| Formula | Space group | System | Functional | Remark | Result | experimental value |
|---|---|---|---|---|---|---|
| RhPt₂Bi₄ | - | (001)-oriented slab, about 12 Å thick (on the ordered crystal's own axes), with Sb for the outermost Bi | r2SCAN | - | vacuum work function 4.70 eV | - |
| Ti₄NbAl₁₁ | No. 99 | neutral V_Al (site 4 of 7), 64-atom cell | HSE06 | - | electronic DOS in a window of about ±0.4 eV centered on the Fermi energy 0.347 states/eV per atom | - |
| Ga₃N₂P | No. 146 | - | PBEsol | - | calculated gap between the highest occupied and lowest unoccupied levels 0.107 eV | - |
| Rh₈Ni | No. 139 | (001) surface plane, 7.5 Å film | vdW-DF3-opt2 | - | vacuum work function 5.38 eV | - |
| Ag₂HgSnSSe₃ | No. 8 | In_Hg, 1 in 4 | vdW-DF3-opt1 | doubtful: it includes the strain energy of another functional's geometry | energy of substitution -0.54 eV | - |
| InGa4As4Sb | Cm | (010) surface, 6.2 Å film | PBEsol | doubtful: the gap is so narrow that the bands may be crossed or inverted | calculated smallest direct gap 0.489 eV | - |
| Sr2Pd | Pnma | (001) surface, 9.6 Å film | r2SCAN | - | average nearest-neighbor distance 3.112 Å; extent of the slab's atomic coordinates along the surface normal 9.145 Å; shortest interatomic distance 3.111 Å | - |
| Ta8RuAlC6 | P-6m2 | - | PBEsol | - | single-crystal elastic constant C33 453.3 GPa; single-crystal elastic constant C44 126.7 GPa; Poisson's ratio from the Hill-averaged bulk and shear moduli 0.275 | - |
| La₅As₄Sb | No. 71 | - | HSE06 | - | electronic DOS in a window of about ±0.4 eV centered on the Fermi energy 0.074 states/eV per atom | - |
| CdSnPSb | No. 24 | Fe_Sn, 1 in 8 | r2SCAN+rVV10 | - | total magnetic moment per cell 4.078 Bohr magnetons; largest local spin magnetic moment μ_spin 3.359 Bohr magnetons | - |
| Ag₄Al₃ | No. 166 | (112̄0) surface plane, 5.8 Å film | PET-OMat-S (machine-learned potential) | - | surface energy γ 0.86 J/m^2 | - |
| carborundum (SiC) | No. 38 | - | r2SCAN | - | E_f 0.13 eV atom⁻¹ | SiC (cubic, beta, F-43m): formation enthalpy = -65.3 kJ/mol, or -0.338 eV/atom (298.15 K) |